Simulation summary

We ran rVV10 on a neutral Hg vacancy in HgP2 (P-3m1) (27-atom cell, P-rich) and found that its E_form is 0.41 eV. When NbO10Ta2V (P-4m2, No. 115) is calculated with RS-DDH, the theoretical band gap is 3.76 eV. When the ClHLi2 (11-20) surface (R-3m, No. 166) (5.0 Å film) is calculated with DFT (r2SCAN) (remark: doubtful), the minimum interatomic distance is 2.006 angstrom. We ran GFN1-xTB (tight binding) on MoS8VW2 (Imm2, No. 44) (remark: doubtful: it relaxed to a cell whose proportions differ from the given one's by over 8%) and found that its D(E) averaged from about 0.4 eV below to about 0.4 eV above E_F is 0.481 states/eV per atom. We ran DFT (r2SCAN) on an aluminum dopant on a nickel site in Hf2Ni2Ti (C2/m, No. 12) (1 in 14) and found that its D(E) averaged from about 0.4 eV below to about 0.4 eV above E_F is 1.003 states/eV per atom. We ran DFT (r2SCAN) on the ordered Hf0.5Zr0.5Ge (010) surface (Pmc21, No. 26) (16.0 Å film) and found that its specific surface energy is 2.21 J m⁻². When a phosphorus dopant on a selenium site in Pb4SSeTe2 (R-3m, No. 166) (1 in 4) is calculated with PET-OMAD-S (machine-learned potential), the substitutional energy is 1.36 eV. When Cl6CoLiRb2 (P-3m1, No. 164) is calculated with PET-OMat-S (machine-learned potential), the bulk elastic modulus is 10 GPa. We ran hybrid DFT (HSE06) on the Au2PdSb2Sn2 (010) surface (C2/m, No. 12) (10.6 Å film) and found that its theoretical band gap is 0.00 eV. We ran vdW-DF-cx on AgIn2PTe2 (I-4m2, No. 119) and found that its theoretical band gap is 0.00 eV. When the GeLaRu2Si (100) surface (I4mm, No. 107) (4.2 Å film) is calculated with hybrid DFT (HSE06) (remark: doubtful: it includes the strain energy of another functional's geometry), the specific surface energy is 2.05 J m⁻². We ran r2SCAN+D4 on InGa2Al4N7 (R3m) and found that its theoretical maximum bandgap in the neighbourhood of the Fermi energy is 1.782 eV and its theoretical HOMO-LUMO energy gap ΔE_HL is 1.782 eV. We ran HISS+SOC on BiGa2In6 (C2/m, No. 12) and found that its theoretical band gap is 0.00 eV. We ran DFT (r2SCAN) on a neutral missing indium atom (site 1 of 4) in In5Te8Zn (C2, No. 5) (28-atom cell, from the pure elements) and found that its E_form is 0.54 eV. We ran DFT (r2SCAN) on the AsRh2SiSr (100) surface (I4mm, No. 107) (6.2 Å film) and found that its theoretical band gap is 0.00 eV. We ran r2SCAN+SOC on the half-Heusler AsHfRh (110) surface (6.4 Å film) (remark: doubtful) and found that its work function is 4.02 eV. We ran DFT-LDA on C2GeNb4Sb (P-6m2, No. 187) and found that its theoretical band gap is 0.00 eV. We ran TPSS on a lead dopant on an antimony site (site 2 of 4) in a sheet of ordered Sb2Se1.5Te1.5 (1 in 8) (remark: doubtful: the moment doesn't fit the electron count, so bands are partly filled on this k-mesh) and found that its net spin magnetisation per cell is 0.725 μB and its largest single-site spin moment (m_max) is 0.059 μB. When neutral tin on the indium site in InNiSn (F-43m, No. 216) (24-atom cell) is calculated with hybrid DFT (HSE06), the D(E) averaged from about 0.4 eV below to about 0.4 eV above E_F is 0.295 states/eV per atom. We ran DFT-LDA on the Au6Hf2Ru (001) surface (C2/m, No. 12) (12.4 Å film) (remark: doubtful: it includes the strain energy of another functional's geometry) and found that its specific surface energy is 2.10 J m⁻². When an ultrathin sheet of 1T-CrTe2 (P-3m1, No. 164) (1 layer) is calculated with rev-vdW-DF2, the D(E) averaged from about 0.2 eV below to about 0.2 eV above E_F is 0.677 states/eV per atom, the spin polarization P close to the Fermi level is 70.16 % and the largest single-site spin moment (m_max) is 2.643 μB. We ran BLYP on a slab cut parallel to the (010) plane of MoNb3Ru2 (about 13 Å thick ({110} on the underlying cubic axes), with Ir for the outermost Ru) and found that its work function is 3.73 eV. When InVSe2 (P-6m2) is calculated with PET-OMAD-S (machine-learned potential), the volume is 20.8 A^3/atom. We ran DFT (PBEsol) on the Cu3Pd2Y2 (100) surface (C2/m, No. 12) (4.4 Å film) and found that its D(E) averaged from about 0.2 eV below to about 0.2 eV above E_F is 0.458 states/eV per atom.